Simulation summary

| compound | case | method | transition-state Ru–O bond length for the bond being broken [Å] | imaginary frequency of the transition state (magnitude, rigid slab) [cm^-1] | Bader charge on the adsorbate in the transition state (net) [e] | ZPE correction to Ea,fwd [eV] |
|---|---|---|---|---|---|---|
| RuOF* → RuF* + O* on Ru(0001) precovered with 3.9 O/nm² | 1.02 nm² cell | rev-vdW-DF2 | 2.33 | 225 | -0.78 | -0.02 |